Calculated properties

amorphous SiO2 with 4.1 OH/nm², reaction O-H* + CoCp2 → O-Co(C5H5)* + CpH (CoCp2 = bis(cyclopentadienyl)cobalt) at a full inhibitor layer of (dimethylamino)trimethylsilane (bound by SiMe3(NMe2) + H* → SiC3H9* + C2H7N; 2.8 per nm²), A = 1.45 nm², P = 10 Pa by transition-state theory on r2SCAN+rVV10 (remark: not checked against measurements; a higher saddle may lie on the way; a spectator ligand has slipped on or left its metal; from a constrained structure, not a true saddle; one patch of a glass that a learned potential made; the slab has a lower form; with estimated vibrations) → log10 of the net rate per site in s⁻¹, ignoring competing reactions (150 °C) -29.6, log10 of the net rate per site in s⁻¹, ignoring competing reactions (250 °C) -24.1, log10 of the net rate per site in s⁻¹, ignoring competing reactions (350 °C) -20.4